Computed values

## Cd6TeSe5 (Cm, No. 8)
PET-OMat-S (machine-learned potential) results
aggregate shear-wave velocity V_S: 1.679 km/s
Θ_D (elastic): 178.8 K

## Lu2ZnSb (Amm2, No. 38)
PBEsol results
formation enthalpy: -0.6 eV/atom

## Li2MgZnH6 (R3, No. 146)
r2SCAN results
formation enthalpy: -0.2 eV/atom

## monoclinic HfO2, strained +2.25% in shear between [001] and [010]
r2SCAN results
lowest Γ-point phonon frequency excluding acoustic modes (imaginary reported as negative): 111.3 cm^-1
orientationally averaged electronic relative permittivity ε_r,∞: 4.540
mean long-wavelength refractive index: 2.131
expt.: HfO2 (monoclinic, P21/c): refractive index 1.88 (film, at 630 nm, sputtered 120 min, 410 nm thick, spectrophotometry); unstrained HfO2 (phase not stated): electronic permittivity 4 (from refractive index squared)

## cubic BAs, ε_[110] = +1.6%, uniaxial
r2SCAN results
theoretical minimum direct energy gap: 3.254 eV
expt.: unstrained BAs (F-43m): smallest direct gap 4.12 eV (298 K, ellipsometry)

## Rb3AuSeS (R3c)
HSE06 results
theoretical minimum direct energy gap: 3.066 eV

## FeCr2S4 (C2/m)
r2SCAN-L results
N(E) within ~0.2 eV of E_F: 0.730 states/eV per atom

## RbLi2F3 (Immm, No. 71)
LDA results
remark: without LO-TO splitting
highest optical phonon frequency at Γ: 525 cm^-1

## Al2Ni3As (R-3m, No. 166)
optB88-vdW results
remark: doubtful: the average over energy may be far from the value at the Fermi level itself, and can even change the other way
N(E) within ~0.2 eV of E_F: 0.440 states/eV per atom

## Mg2Si (Fm-3m, No. 225), +2% strain along the [111] axis, no transverse cell relaxation
WC results
strain energy: 2.850 meV/atom
uniaxial tensile stress (negative in compression): 2.151 GPa

## Cd2GeSiP4 (I-4, No. 82)
LDA results
theoretical minimum direct energy gap: 1.205 eV

## Cd3Hg2S4Te (R3m, No. 160)
HISS+SOC results
theoretical energy band gap: 0.0 eV

## Sc2Pb (P63/mmc, No. 194), at the lattice parameters of Sc2Sn
HSE06 results
N(E) within ~0.2 eV of E_F: 1.151 states/eV per atom

## NbRuIrCo (Pmmm, No. 47)
HISS results
N(E) within ~0.2 eV of E_F: 0.409 states/eV per atom
mean carrier speed at the Fermi energy: 6.566 10⁵ m/s
modulus of rigidity (Hill average): 188.3 GPa
E_Hill: 472.1 GPa
ν_H: 0.254
longitudinal sound speed in the polycrystalline material: 6.434 km/s

## spinel CdIn2O4 (Fd-3m)
PBEsol results
mean phonon thermal conductivity κ_ph at a temperature of 300 K: 15.26 W m-1 K-1
orientation-averaged phonon thermal conductivity at 300 K for isotopically pure material: 15.37 W m-1 K-1

## NaGaSe2 (P-3m1, No. 164)
BEEF-vdW results
theoretical energy band gap: 0.8 eV